Computed values

Crystal & Space group & Case & Functional & Remark & Total spin magnetic moment of the cell [μB] & max. atomic spin moment ms [μB] \\
\hline
Mg3Sb2 & C2/m, no. 12 & neutral point defect Va_Mg (6-fold site), biaxially strained by -2% in the (10-10) plane, cell of 30 atoms & GGA-PBEsol & doubtful & 0.317 & 0.025 \\
Ta2NiS5 & Cmcm & La substituting for Ta, 25% La & RPBE & doubtful & 0.207 & 0.077 \\
In2AlP2As & P3m1, no. 156 & point defect Ge_As, substitution level 1/4 & GGA-PBEsol & doubtful: the moment doesn't fit the electron count, so bands are partly filled on this k-mesh & 0.555 & 0.107 \\
Hf3S5Se & P3m1 & Sb substituting for S (site 5 of 5), 1 in 20 & vdW-DF-cx & doubtful: the moment doesn't fit the electron count, so bands are partly filled on this k-mesh & 0.556 & 0.263 \\
Na3CuO2 & Ibam & neutral Cu vacancy, 24-atom cell & PBE+U & - & 1 & 0.237 \\
CuPt-ordered In0.5Ga0.5Sb & - & neutral point defect Ga_Sb (next to 1 Ga and 3 In), calculated in a cell of 28 atoms & GGA-PBE & doubtful & 0.230 & 0.019 \\
ordered Ga0.5Al0.5P0.375As0.625 & Pm, no. 6 & neutral point defect Va_Al (site 4 of 4), calculated in a cell of 32 atoms & GGA-PBEsol & doubtful: the moment doesn't fit the electron count, so bands are partly filled on this k-mesh & 0.757 & 0.159 \\
fergusonite YNbO4 & - & neutral point defect Y_Nb, calculated in a cell of 24 atoms & r²SCAN & - & 2 & 0.514 \\
montroydite (HgO) & - & point defect N_O, substitution level 1/16 & r2SCAN+D4 & - & 1 & 0.596 \\
Pb2TeS & R-3m & C substituting for S, under -1.5% of biaxial strain in the (0001) plane ({111} on the underlying cubic axes), 1 in 7 & GGA-PBE & doubtful & 0.495 & 0.074 \\
Na2WO4 & Fd-3m, no. 227 & neutral point defect Na_W, calculated in a cell of 56 atoms & LDA & - & 5.002 & 0.904 \\
GeSi3O8 & P2/m & neutral Si vacancy (site 2 of 2), 48-atom cell & GGA-PBEsol & doubtful: the moment doesn't fit the electron count, so bands are partly filled on this k-mesh & 2.978 & 0.296 \\
ordered Hg0.5Zn0.5S & P3m1, no. 156 & neutral point defect Va_Hg (site 3 of 3), calculated in a cell of 36 atoms & GGA-PBEsol & doubtful & 0.110 & 0.026 \\
Ba2TiO4 & I4/mmm, no. 139 & neutral point defect H_i, calculated in a cell of 35 atoms & GGA-PBE & - & 1 & 0.243 \\
ordered W0.75Mo0.25Se1.5Te0.5 & P3m1, no. 156 & point defect Sb_Se (site 1 of 6), substitution level 1/18 & GGA-PBE & doubtful & 0.000 & 0.000 \\
wurtzite GaN & P63mc, no. 186 & point defect W_Ga, biaxial ε∥ = +0.75% on (0001), doping level 1/18 & GGA-PBEsol & doubtful: the moment doesn't fit the electron count, so bands are partly filled on this k-mesh & 1.962 & 1.169 \\
WMoSSe3 & P3m1 & neutral W-on-Se antisite (site 2 of 3), 24-atom cell & revPBE & - & 2 & 1.123 \\
GaAl5N6 & P31m & neutral Ga-on-N antisite (site 1 of 3), 36-atom cell & LDA & - & 2 & 0.919 \\
AlGaN2 & Cm & neutral H interstitial, under -1% of biaxial strain in the (11-20) plane, 32-atom cell & r2SCAN+D4 & - & 0.997 & 0.093 \\
AlGaO3 & R32, no. 155 & neutral point defect Va_Al, calculated in a cell of 40 atoms & PBEsol+D3 & - & 3 & 0.365 \\
Na4SiO4 & P-1, no. 2 & neutral point defect Va_Na (site 1 of 4), calculated in a cell of 36 atoms & GGA-PBEsol & - & 1 & 0.117 \\
YAlO3 & R32, no. 155 & point defect N_O (next to 2 Al and 2 Y), 2.38% N doping & r²SCAN & - & 1 & 0.591 \\
ZrSiC2 & P3m1, no. 156 & vanadium-for-Zr substitution (site 3 of 3), 16.7% V doping & GGA-PBE & doubtful: the moment doesn't fit the electron count, so bands are partly filled on this k-mesh & 0.755 & 0.596 \\
TiSiO4 & I-4 & neutral Li interstitial, 24-atom cell & GGA-PBE & - & 1 & 0.471 \\